Computed values

r2SCAN with semicore states gives the 48 Ga atoms in Ga-Zn-O in the amorphous phase (Ga:Zn at. ratio 2:1) (defect-free, melt-quenched sample 6) (remark: such values missed their lab check; a learned potential made the glass) an avg. ⁷¹Ga QCC magnitude (C_Q, all sites) of 18.0 MHz, a ⁷¹Ga QCC C_Q (mean magnitude over the 39 atoms with oxygen coordination number 4) of 18.7 MHz and a ⁷¹Ga QCC C_Q (mean magnitude over the 8 atoms with oxygen coordination number 5) of 13.8 MHz. LAK on r2SCAN geometries predicts that the 48 Ga atoms in In-Ga-O in the amorphous phase (In:Ga at. ratio 1:2) (defect-free, melt-quenched sample 5) (remark: such values missed their lab check; a learned potential made the glass) has an avg. ⁷¹Ga QCC magnitude (C_Q, all sites) of 16.0 MHz, a ⁷¹Ga QCC C_Q (mean magnitude over the 21 atoms with oxygen coordination number 4) of 16.6 MHz and a ⁷¹Ga QCC C_Q (mean magnitude over the 27 atoms with oxygen coordination number 5) of 15.5 MHz.